First-principles data

1. amorphous MoO3 with 4.1 OH per nm² (a model of molybdenum's native oxide), reaction Ru(dmbd)(CO)3 → Ru(dmbd)(CO)2* + CO (Ru(dmbd)(CO)3 = tricarbonyl(2,3-dimethylbutadiene)ruthenium), 1.46 nm² cell: rev-vdW-DF2//r2SCAN+rVV10 (remark: r2SCAN+rVV10 missed its lab check on barriers; an approximate top, which may be no true saddle; an electron probably moves on adsorption; its electronic state is in doubt; one patch of a glass that a learned potential made) activation barrier (from the adsorbed state) 1.07 eV
2. Cu₂O(100) with 5.6 bridging OH per 100 Å² (model for the native oxide on copper), reaction RuCpEt(CO)2 → C9H9O2Ru* + H* (by C-H scission; RuCpEt(CO)2 = dicarbonyl(cyclopentadienyl)(ethyl)ruthenium), A = 1.43 nm² per cell: HSE06-D3(BJ)//r2SCAN+rVV10 (remark: r2SCAN+rVV10 missed its lab check on barriers) activation barrier (from the adsorbed state) 1.47 eV, transition-state energy (relative to the separated reactants) 0.54 eV
3. low-cristobalite SiO₂(101) with 4.9 single silanol groups per square nanometre, reaction O-H* + SiMe3(NEt2) → O-SiMe2(NEt2)* + CH4 (first ligand exchange), A = 1.63 nm² per surface cell: HSE06-D3(BJ)//r2SCAN+rVV10 (remark: r2SCAN+rVV10 missed its lab check on barriers) activation barrier (from the adsorbed state) 2.08 eV, transition-state energy (relative to the separated reactants) 1.08 eV, reverse barrier (from the adsorbed products) 3.21 eV, overall barrier (largest rise from any state to a later one, desorption included) 2.08 eV
4. Ge monolayer on Si(001)-(2×1), bare except at the reaction site, reaction BCl* → B* + Cl* (decomposition of an adsorbed fragment; the group's Cl moves to a surface Ge atom that is three or more bonds from its site) bridging neighbouring atoms of two dimers in one row (Ge and Ge), A = 2.36 nm² per surface cell: HSE06-D3(BJ)//r2SCAN+rVV10 (remark: r2SCAN+rVV10 missed its lab check on barriers; the surface rearranged as it relaxed) activation barrier 1.42 eV, reverse barrier 0.36 eV
5. otherwise H-terminated Si(111), reaction SiH3Cl(g) → SiH3* + Cl* (dissociative adsorption) at two neighbouring top atoms (bare Si and bare Si), A = 1.15 nm² per surface cell: RPBE//r2SCAN+rVV10 (remark: r2SCAN+rVV10 missed its lab check on barriers) activation barrier (from the adsorbed state) 0.16 eV, transition-state energy (relative to the separated reactants) 0.32 eV, reverse barrier 2.32 eV, overall barrier (largest rise from any state to a later one) 0.32 eV
6. uncovered amorphous HfO₂ surface, etch step *OH + *OH → *O + H2O(g) (H2O forming from OH and a neighbouring OH; once the site has reacted with 2 HF), surface area of 1.19 nm² per cell: rev-vdW-DF2//r2SCAN+rVV10 (remark: not checked against measurements; one patch of a glass that a learned potential made; the initial surface may have a lower form) activation barrier 1.51 eV, reverse barrier (from the adsorbed products) 0.55 eV
7. bare TiN(100) slab, reaction Ru(chd)(CO)3 → C9H7O3Ru* + H* (by C-H scission, on the surface's metal atoms; Ru(chd)(CO)3 = tricarbonyl(1,3-cyclohexadiene)ruthenium) at a full inhibitor layer of pyridine (bound by pyridine → C5H4N* + ½ H2; 4.5 per nm²), A = 1.78 nm² per cell: rev-vdW-DF2//r2SCAN+rVV10 (remark: not checked against measurements; from a constrained structure, not a true saddle; its electronic state is in doubt) activation barrier (from the adsorbed state) 3.68 eV
8. GaAs(110), with one OH on each top Ga and one H on each top As, etch step *Ga + *AsH2 + HCl(g) → *Ga-Cl + AsH3(g) (HCl turning AsH2 into AsH3; once the site has reacted with 1 HCl), 1.35 nm² cell: r2SCAN+rVV10 (remark: not checked against measurements; a barrierless path may exist; a higher saddle may lie on the way; a lower path may exist; a surface atom is also pulled from its site; other bonds change too; the saddle covers only a later part of the step; the surface is metastable, as it has a lower form) activation barrier (from the adsorbed state) 0.70 eV
9. bare Cu(111) surface, reaction Si(nPr)(OMe)3 → C6H15O3Si* + H* (by C-H scission; Si(nPr)(OMe)3 = trimethoxy(propyl)silane), A = 1.48 nm² per cell: optB88-vdW//r2SCAN+rVV10 (remark: r2SCAN+rVV10 missed its lab check on barriers) activation barrier (from the adsorbed state) 1.56 eV, transition-state energy (relative to the separated reactants) 0.47 eV
10. bare W(110), reaction OctPO3H2 → C8H18O3P* + H* (by O-H scission; OctPO3H2 = octylphosphonic acid), 1.48 nm² cell: optB88-vdW//r2SCAN+rVV10 (remark: r2SCAN+rVV10 missed its lab check on barriers; crowded by its periodic images) activation barrier (from the adsorbed state) 0.24 eV, transition-state energy (relative to the separated reactants) -2.08 eV
11. clean InP(110) slab, reaction Al(CH3)3(g) → Al(CH3)2* + CH3* (dissociative adsorption; Al(CH3)2 goes to the P atom and CH3 to the In atom) at two bonded surface atoms (bare In and bare P), in-plane supercell area of 1.47 nm²: RPBE//r2SCAN+rVV10 (remark: r2SCAN+rVV10 missed its lab check on barriers) activation barrier (from the adsorbed state) 0.19 eV, transition-state energy (relative to the separated reactants) -0.01 eV, reverse barrier 0.07 eV
12. bare Rh(111) surface, reaction BCl3 → BCl2* + Cl* (dissociative adsorption), A = 0.99 nm² per surface cell: RPBE//r2SCAN+rVV10 (remark: r2SCAN+rVV10 missed its lab check on barriers; its electronic state is in doubt; r2SCAN+rVV10's magnetism here may be an artefact) activation barrier (from the adsorbed state) 0.03 eV, transition-state energy (relative to the separated reactants) 0.02 eV, reverse barrier 0.65 eV
13. amorphous Si₅₂N₅₆H₁₆ (a model of Si-rich SiN:H at 13 at.% H concentration), reaction Si-N + H2O → Si-OH + H-N of one molecule with one Si-N bond, one representative bond, length 1.75 Å, reacting Si center with 1 H and 3 N neighbors, departing N with 3 Si at 108° and 125° relative to the bond: rev-vdW-DF2 on r2SCAN+rVV10 geometries (remark: barely checked against measurements; the glass is a bond-switching model; other bonds change too; probably about 0.2 eV too low, to judge by coupled cluster on molecules; the attacked bond doesn't fully break) activation barrier (from the molecule's lowest state beside the bond) 1.80 eV
14. amorphous Si3N4 with 4.3 NH2 and 4.3 NH per nm², reaction [C11H19O2]* + Ru(EtCp)2 → EtCp* + [C11H19O2]Ru(EtCp) (Ru(EtCp)2 = bis(ethylcyclopentadienyl)ruthenium) at a full inhibitor layer of 2,2,6,6-tetramethyl-3,5-heptanedione (enol) (bound by Hthd + NH2* → C11H19O2* + NH3; 1.7 per nm²), less one molecule per cell,, 1.16 nm² cell: r2SCAN+rVV10 (remark: not checked against measurements; crowded by its periodic images; from a constrained structure, not a true saddle; its edge-sharing tetrahedra may be unusually reactive; one patch of a glass that a learned potential made; the reference layer relaxed to a lower form; the slab has a lower form) activation barrier (from the adsorbed state) 7.55 eV
15. bare Mo(110) surface, reaction Mo(PhEt)2 → Mo(PhEt)* + PhEt* (Mo(PhEt)2 = bis(ethylbenzene)molybdenum) at a full inhibitor layer of 3-hexyne (bound by hexyne → C6H9* + ½ H2; 3.3 per nm²), A = 1.54 nm² per cell: optB88-vdW//r2SCAN+rVV10 (remark: not checked against measurements; a surface atom is drawn up, over an unknown barrier; from a constrained structure, not a true saddle; its electronic state is in doubt; the inhibitors move aside, over an unknown barrier) activation barrier (from the adsorbed state) 8.86 eV
16. 4H-SiC(0001), with one H on each top Si atom, reaction Si-H* + SiMe3(NMe2) → Si-SiMe3* + HNMe2 (SiMe3(NMe2) = (dimethylamino)trimethylsilane), 0.98 nm² cell: rev-vdW-DF2//r2SCAN+rVV10 (remark: r2SCAN+rVV10 missed its lab check on barriers; on the hexagonally stacked one of this polytype's two terraces) activation barrier (from the adsorbed state) 2.62 eV, transition-state energy (relative to the separated reactants) 2.20 eV
17. H-covered AlN(000-1), reaction Al(CH3)3(g) + H* → Al(CH3)2* + CH4(g) (exchange with a surface group; the molecule's C atom bonds to the surface group's H atom, and the rest of the molecule stays on the surface) at a surface N atom, H on three top atoms in four, 1.00 nm² cell: rev-vdW-DF2//r2SCAN+rVV10 (remark: not checked against measurements) activation barrier (from the adsorbed state) 1.26 eV, transition-state energy (relative to the separated reactants) -0.76 eV, reverse barrier (from the adsorbed products) 0.99 eV
18. bare Pt(111) surface, reaction HfCp2Me2 → Hf(C5H5)Me2* + C5H5* (HfCp2Me2 = bis(cyclopentadienyl)dimethylhafnium), A = 1.07 nm² per cell: rev-vdW-DF2//r2SCAN+rVV10 (remark: r2SCAN+rVV10 missed its lab check on barriers; a higher saddle may lie on the way; a lower, reacted state exists; its electronic state is in doubt) activation barrier (from the adsorbed state) 0.11 eV
19. amorphous Si4O5N2, reaction Si-O + H2O → Si-OH + H-O of one molecule with one Si-O bond, at the bond with the lowest transition state found: rev-vdW-DF2 on r2SCAN+rVV10 geometries (remark: barely checked against measurements; a learned potential made the glass; probably about 0.2 eV too low, to judge by coupled cluster on molecules) activation barrier (from the molecule's lowest state beside the bond) 0.22 eV
20. otherwise H-covered Si(001)-2×1, reaction Si2H6(g) → SiH3* + SiH3* (dissociative adsorption; SiH3 goes to the Si atom and SiH3 to the Ga atom) at the two atoms of one dimer (bare Si and bare Ga), 2.36 nm² cell: HSE06-D3(BJ)//r2SCAN+rVV10 (remark: r2SCAN+rVV10 missed its lab check on barriers) activation barrier (from the adsorbed state) 0.52 eV, transition-state energy (relative to the separated reactants) -0.09 eV, overall barrier (largest rise from any state to a later one) 0.52 eV
21. hydroxylated MgO(111), with 13.1 bridging OH per nm², reaction O-H* + InMe3 → O-InMe2* + CH4 (first ligand exchange), in-plane supercell area of 0.91 nm²: HSE06-D3(BJ)//r2SCAN+rVV10 (remark: r2SCAN+rVV10 missed its lab check on barriers) activation barrier (from the adsorbed state) 0.91 eV, transition-state energy (relative to the separated reactants) -0.43 eV, reverse barrier (from the adsorbed products) 1.33 eV, overall barrier (largest rise from any state to a later one, desorption included) 0.91 eV
22. a-Na₂Si₂O₅, reaction Na-O + H2O → Na-OH + H-O of one molecule with one Na-O bond, at a representative 2.2 Å Na–O bond, with the attacked Na coordinated by 6 O, and the leaving O by 1 Si and 3 Na at 93°, 103° and 124° to that bond: PBE0-D3(BJ) on r2SCAN+rVV10 geometries (remark: barely checked against measurements; a learned potential made the glass; other bonds change too; probably about 0.2 eV too low, to judge by coupled cluster on molecules; the search is unsure in glasses with a metal; includes the molecule's move from another atom, where it may react more easily; the attacked bond doesn't fully break) activation barrier (from the molecule's lowest state beside the bond) 1.16 eV
23. amorphous Al₂O₃ with 7.2 OH per 100 Å² of surface, reaction O-H* + WOCl4 → O-WOCl3* + HCl, A = 1.11 nm² per cell: rev-vdW-DF2//r2SCAN+rVV10 (remark: r2SCAN+rVV10 missed its lab check on barriers; a higher saddle may lie on the way; includes a surface proton's move; one patch of a glass that a learned potential made; other bonds change too; the slab has a lower form) activation barrier (from the adsorbed state) 0.37 eV
24. H-covered Ge(110) with one adatom bound to each topmost Ge, etch step (*Ge)(*GeH)2GeF + HF(g) + NH3(g) → (*Ge)(*GeH)GeF2 + *GeH2 + NH3(g) (HF breaking the Ge-Ge chain bond, with NH3 as the proton's relay), simulation cell of 1.36 nm²: r2SCAN+rVV10 (remark: this method missed its lab check on barriers) activation barrier (from the adsorbed state) 2.14 eV, transition-state energy (relative to the separated reactants) 1.11 eV, reverse barrier (from the adsorbed products) 0.98 eV